DFT (r2SCAN) run on Sn2La2Sr (P4/mbm, No. 127) finished: R at λ = 450 nm = 44 %, R at λ = 550 nm = 47 %, R at λ = 633 nm = 49 %, R at λ = 650 nm = 51 %